Simulation summary

When NaPrMn2O6 (Imm2) is calculated with r2SCAN, the maximal altermagnetic spin-splitting energy is 0.21 eV, the mean altermagnetic spin-splitting energy ⟨ΔE⟩ is 0.030 eV and the energy of the lowest non-altermagnetic order relative to the lowest altermagnetic order is 5.1 meV per magnetic atom.